First-principles data

According to our DFT code (r²SCAN), WS2, doped with 10^20.4 cm⁻³ Ta, grown at 950 °C with anion share 0.3 (remark: an upper limit) has a log10 of the compensating charge per cm³ of 12. At the VASP (PBEsol with hybrid band edges) level, Ge:Ga (N_Ga = 10^18.1 cm⁻³, T_growth = 575 °C) (remark: an upper limit) shows a log10 of the compensating charge per cm³ of 12. According to VASP (PBEsol with hybrid band edges), GaAs with 10^17.4 zinc dopant atoms per cubic centimetre, synthesized at 400 °C with the anion share set to 0.5 (remark: an upper limit) has a log10 of the compensating charge per cm³ of 12.